Simulation summary

| Compound | Symmetry | System | Method | Result |
|---|---|---|---|---|
| Ba2YCu2CoO7 | Pmmm | (010) surface, ending in Cu2CoO4 over Ba2YO3 and, on the other side, ending in Ba2YO3 over Cu2CoO4 | DFT (r2SCAN) | mean specific surface energy 1.05 J/m2; directionally averaged mean tensile surface stress f 2.3 N/m |
| Y5Ir2In4 | Pbam | (110) surface, ending in half a plane of In over YIr and, on the other side, ending in half a plane of In over In | DFT (r2SCAN) | mean specific surface energy 1.21 J/m2; directionally averaged mean tensile surface stress f 0.3 N/m |
| Ti3IrPtIn3 | P-6, #174 | (10-10)-oriented surface, top layer TiIn, then In and Ir and, on the other side, top layer In, then Pt | DFT (r2SCAN) | mean specific surface energy 1.43 J/m2; directionally averaged mean tensile surface stress f 1.3 N/m |
| ScRuPdGa | F-43m, #216 | (100)-oriented surface, top layer RuPd, then ScGa and, on the other side, top layer ScGa, then RuPd | DFT (r2SCAN) | mean specific surface energy 2.10 J/m2; directionally averaged mean tensile surface stress f 2.5 N/m |
| CaZrGeO5 | P-1, #2 | (100)-oriented surface, top layer GeO, then O and, on the other side, top layer Ca, then O | DFT (r2SCAN) | mean specific surface energy 1.15 J/m2; energy of filled surface states above the top of the valence band 0.96 eV; directionally averaged mean tensile surface stress f -0.4 N/m |
| Ag2NiCr3Se8 | R-3m, #166 | (10-11)-oriented surface, top layer half a layer of Se, then Ag and, on the other side, top layer half a layer of Se, then Se | DFT (r2SCAN) | mean specific surface energy 0.73 J/m2; directionally averaged mean tensile surface stress f 0.6 N/m |
| CaCuP | P63/mmc, #194 | (10-11)-oriented surface, top layer Ca, then Cu and, on the other side, top layer Cu, then P | DFT (r2SCAN) | mean specific surface energy 1.27 J/m2; directionally averaged mean tensile surface stress f 0.2 N/m |
| ScPd2Zn2 | C2/m | (100) surface, ending in Sc over Pd and, on the other side, ending in Pd over 2 Zn | DFT (r2SCAN) | mean specific surface energy 1.40 J/m2; directionally averaged mean tensile surface stress f 1.0 N/m |
| Rh2CuGa | Fm-3m, #225 | (100)-oriented surface, top layer CuGa, then 2 Rh and, on the other side, top layer 2 Rh, then CuGa | DFT (r2SCAN) | mean specific surface energy 2.27 J/m2; directionally averaged mean tensile surface stress f 1.3 N/m |
| Sc2SbTe | P4/mmm, #123 | (001)-oriented surface, top layer ScTe, then ScSb and, on the other side, top layer ScSb, then ScTe | r²SCAN+rVV10 | mean specific surface energy 0.64 J/m2; directionally averaged mean tensile surface stress f 1.6 N/m |
| SrYPd4In2 | P-6m2, #187 | (10-11)-oriented surface, top layer Pd, then Pd and, on the other side, top layer In, then Pd | DFT (r2SCAN) | mean specific surface energy 1.13 J/m2; directionally averaged mean tensile surface stress f 0.7 N/m |
| TmMn2 | P63/mmc, #194 | (10-11)-oriented surface, top layer Tm, then Tm and 2 Mn and, on the other side, top layer Mn, then Mn and TmMn | DFT (r2SCAN) | mean specific surface energy 1.63 J/m2; directionally averaged mean tensile surface stress f 0.8 N/m |